crystal  symmetry  functional  remark  result
AcLuSe3  Cmcm  r²SCAN+rVV10  -  orientationally averaged effective hole mass (harmonic average) 0.432 m0
InAlB2N4  Pm  r²SCAN  -  orientationally averaged effective hole mass (harmonic average) 0.697 m0; Voigt–Reuss–Hill shear modulus 96.78 GPa; Young's modulus (Voigt–Reuss–Hill average) 256.0 GPa; Poisson's ratio (Voigt–Reuss–Hill average) 0.323; longitudinal wave velocity of the polycrystalline aggregate 8.575 km s⁻¹
LiSrAs  P63/mmc  GGA-PBEsol  -  orientationally averaged effective hole mass (harmonic average) 0.200 m0
NaLi3Be2Te3S  Cm  r²SCAN+rVV10  doubtful  orientationally averaged effective hole mass (harmonic average) 0.556 m0
MgGeZn2SO3  Pmm2  r²SCAN  doubtful  orientationally averaged effective hole mass (harmonic average) 3.420 m0
CaLaAsS  R3m  r²SCAN+D3(BJ)  -  orientationally averaged effective hole mass (harmonic average) 0.614 m0
InGa2P2As  I-4m2  LDA  -  orientationally averaged effective hole mass (harmonic average) 0.129 m0
Hf2ZrNi4Sb4  I-42m  GGA-PBEsol  -  orientationally averaged effective hole mass (harmonic average) 0.586 m0; Voigt–Reuss–Hill shear modulus 69.30 GPa; Young's modulus (Voigt–Reuss–Hill average) 175.1 GPa; stiffness matrix element C11 225.4 GPa; stiffness matrix element C12 75.57 GPa; stiffness matrix element C13 72.93 GPa